Calculated properties

Compound	Symmetry	System	Functional	Remark	Result	expt.
GaAl3As4	No. 8	neutral native arsenic interstitial (As_i), 32-atom cell	LDA	doubtful	theoretical widest DOS gap near the Fermi level E_F 0.210 eV	undoped Ga0.25Al0.75As (alloy, F-43m): band gap 2.0 eV (300 K, indirect, Schottky barrier photoresponse)
Ba2TaN3	No. 15	substitutional arsenic impurity at the nitrogen site (As_N) (site 1 of 4), 1 in 12	HSE06	-	theoretical widest DOS gap near the Fermi level E_F 2.353 eV; theoretical HOMO-LUMO gap 2.353 eV	-
YScIn2N4	No. 11	neutral scandium antisite on the yttrium site (Sc_Y), 32-atom cell	r²SCAN+D3(BJ)	-	theoretical widest DOS gap near the Fermi level E_F 1.672 eV; theoretical HOMO-LUMO gap 1.672 eV	-
SrCuF4	No. 140	-	mBJ	doubtful	theoretical widest DOS gap near the Fermi level E_F 3.890 eV	-